{"formula": "Sn4S4SeTe3", "sg": "R3m", "xc": "DFT (PBEsol)", "electronic DOS in a window of about ±0.4 eV centered on the Fermi energy [states/eV per atom]": 0.281}
{"formula": "tetragonal IrCuAl4", "sg": "I422, #97", "xc": "DFT-LDA", "electronic DOS in a window of about ±0.4 eV centered on the Fermi energy [states/eV per atom]": 0.408}
{"formula": "C15 HfZn2", "case": "neutral zinc monovacancy, supercell of 24 atoms", "xc": "DFT (PBEsol)", "electronic DOS in a window of about ±0.4 eV centered on the Fermi energy [states/eV per atom]": 0.949}
{"formula": "orthorhombic SnSiGeC", "sg": "Imm2, #44", "xc": "DFT (PBE)", "electronic DOS in a window of about ±0.4 eV centered on the Fermi energy [states/eV per atom]": 0.328, "maximum zone-centre vibrational frequency of the computational cell [1/cm]": 784.1}
{"formula": "hexagonal ZrSSe", "sg": "P-6m2, #187", "xc": "DFT-LDA", "electronic DOS in a window of about ±0.4 eV centered on the Fermi energy [states/eV per atom]": 0.332}
{"formula": "monoclinic NiPtAs4", "sg": "P21/c, #14", "xc": "DFT (PBE)", "electronic DOS in a window of about ±0.4 eV centered on the Fermi energy [states/eV per atom]": 0.223, "VRH shear modulus G [GPa]": 69.13, "Young's modulus E in the Hill approximation [GPa]": 174.4, "maximum zone-centre vibrational frequency of the computational cell [1/cm]": 270.3, "Poisson's ratio from the Hill-averaged bulk and shear moduli": 0.262, "longitudinal wave velocity of the polycrystalline aggregate [km s⁻¹]": 4.957}
{"formula": "tetragonal Sr2TiRuO6", "sg": "I4/m, #87", "xc": "DFT (PBE)", "electronic DOS in a window of about ±0.4 eV centered on the Fermi energy [states/eV per atom]": 0.488}
{"formula": "WVS3Se", "sg": "P3m1", "case": "Cl substituting for Se, 25% Cl", "xc": "PBE+D3(BJ)", "electronic DOS in a window of about ±0.4 eV centered on the Fermi energy [states/eV per atom]": 0.325}
{"formula": "orthorhombic Ba2LaCu2TlO7", "sg": "Pmm2, #25", "xc": "DFT (PBEsol)", "electronic DOS in a window of about ±0.4 eV centered on the Fermi energy [states/eV per atom]": 0.156}
{"formula": "C49 zirconium disilicide", "xc": "DFT (PBEsol)", "electronic DOS in a window of about ±0.4 eV centered on the Fermi energy [states/eV per atom]": 0.245}
{"formula": "rhombohedral TaNb2C3", "sg": "R32, #155", "xc": "AM05", "electronic DOS in a window of about ±0.4 eV centered on the Fermi energy [states/eV per atom]": 0.747, "formation energy referenced to the P-6m2 phases of NbC and TaC [meV atom⁻¹]": 0.286}
{"formula": "trigonal Ga6N5P", "sg": "P3m1, #156", "case": "oxygen at the nitrogen position (site 3 of 5), doped with 20% oxygen", "xc": "DFT (PBEsol)", "electronic DOS in a window of about ±0.4 eV centered on the Fermi energy [states/eV per atom]": 0.139}
{"formula": "trigonal Sn2Si4C5Ge", "sg": "P3m1, #156", "case": "neutral carbon monovacancy (site 2 of 5), supercell of 36 atoms", "xc": "DFT (PBE)", "electronic DOS in a window of about ±0.4 eV centered on the Fermi energy [states/eV per atom]": 0.151}
{"formula": "Pt3Ni4Ge3Si", "sg": "P3m1", "xc": "optB88-vdW", "electronic DOS in a window of about ±0.4 eV centered on the Fermi energy [states/eV per atom]": 0.461}
{"formula": "trigonal TaInS2", "sg": "P3m1, #156", "case": "bromine at the sulfur position, substitution level 1/18", "xc": "rSCAN", "electronic DOS in a window of about ±0.4 eV centered on the Fermi energy [states/eV per atom]": 0.342}
{"formula": "rhombohedral Ga2AlBSb4", "sg": "R3m, #160", "xc": "DFT-LDA", "electronic DOS in a window of about ±0.4 eV centered on the Fermi energy [states/eV per atom]": 0.048}
{"formula": "monoclinic Zr2Ta5C7", "sg": "C2/m, #12", "xc": "DFT (PBE)", "electronic DOS in a window of about ±0.4 eV centered on the Fermi energy [states/eV per atom]": 0.292}
{"formula": "Ag2In5", "sg": "C2/m", "case": "neutral In vacancy (site 3 of 3), 28-atom cell", "xc": "DFT (PBEsol)", "electronic DOS in a window of about ±0.4 eV centered on the Fermi energy [states/eV per atom]": 0.385}
{"formula": "B2 LiAg", "xc": "DFT (PBE)", "electronic DOS in a window of about ±0.4 eV centered on the Fermi energy [states/eV per atom]": 0.291, "VRH shear modulus G [GPa]": 15.75, "Young's modulus E in the Hill approximation [GPa]": 42.14, "maximum zone-centre vibrational frequency of the computational cell [1/cm]": 375.7, "Poisson's ratio from the Hill-averaged bulk and shear moduli": 0.338}
{"formula": "CaYPS", "sg": "Pmmm", "case": "under -1.6% of biaxial strain in the (100) plane (on the ordered crystal's own axes)", "xc": "DFT (PBEsol)", "electronic DOS in a window of about ±0.4 eV centered on the Fermi energy [states/eV per atom]": 0.050}
{"formula": "trigonal Nb3Cl8 (triniobium octachloride)", "sg": "P-3m1, #164", "case": "neutral copper interstitial defect, supercell of 44 atoms", "xc": "DFT-LDA", "remark": "doubtful", "electronic DOS in a window of about ±0.4 eV centered on the Fermi energy [states/eV per atom]": 0.234}
{"formula": "MoReS4", "case": "2D form", "xc": "DFT (PBEsol)", "electronic DOS in a window of about ±0.4 eV centered on the Fermi energy [states/eV per atom]": 0.408}
{"formula": "monoclinic GaB6As", "sg": "C2, #5", "xc": "PBE+D3(BJ)", "electronic DOS in a window of about ±0.4 eV centered on the Fermi energy [states/eV per atom]": 0.134}
{"formula": "rhombohedral In2Ga2As3Sb", "sg": "R3m, #160", "xc": "DFT (PBE)", "remark": "doubtful", "electronic DOS in a window of about ±0.4 eV centered on the Fermi energy [states/eV per atom]": 0.046}
{"formula": "TaSi4C5", "sg": "P3m1", "case": "neutral Si-on-Ta antisite, 40-atom cell", "xc": "DFT (PBE)", "electronic DOS in a window of about ±0.4 eV centered on the Fermi energy [states/eV per atom]": 0.140}
{"formula": "trigonal Si2CGe", "sg": "P3m1, #156", "case": "arsenic at the germanium position (site 2 of 3), substitution level 1/9", "xc": "DFT-LDA", "electronic DOS in a window of about ±0.4 eV centered on the Fermi energy [states/eV per atom]": 0.207}
{"formula": "tetragonal RhCoAl2", "sg": "P4/mmm, #123", "case": "manganese at the rhodium position, substitution level 1/8", "xc": "DFT (PBE)", "electronic DOS in a window of about ±0.4 eV centered on the Fermi energy [states/eV per atom]": 0.394}
{"formula": "L12 ScAl3", "sg": "Pm-3m", "case": "Ti substituting for Sc, 25% Ti", "xc": "r2SCAN meta-GGA", "electronic DOS in a window of about ±0.4 eV centered on the Fermi energy [states/eV per atom]": 0.299}
{"formula": "triclinic Co3Ni2Si10", "sg": "P-1, #2", "xc": "r2SCAN meta-GGA", "electronic DOS in a window of about ±0.4 eV centered on the Fermi energy [states/eV per atom]": 0.196}
{"formula": "hcp cadmium", "xc": "PBE+D3(BJ)", "electronic DOS in a window of about ±0.4 eV centered on the Fermi energy [states/eV per atom]": 0.261}
{"formula": "Sn2S3Te", "sg": "P3m1", "xc": "rev-vdW-DF2", "electronic DOS in a window of about ±0.4 eV centered on the Fermi energy [states/eV per atom]": 0.266}
{"formula": "Ti3Ge2Si4", "sg": "C222", "xc": "WC", "electronic DOS in a window of about ±0.4 eV centered on the Fermi energy [states/eV per atom]": 0.442}